Calculated properties

When Pd2AgCuIn (R3m) is calculated with PBEsol, the density of states within about 0.2 eV of the Fermi level is 0.458 states/eV per atom.

When Fe5Co3PdNi (P4mm) is calculated with HISS, the density of states within about 0.2 eV of the Fermi level is 0.183 states/eV per atom, the spin polarisation near the Fermi level is 2.37 % and the largest spin moment on one atom is 3.504 μB.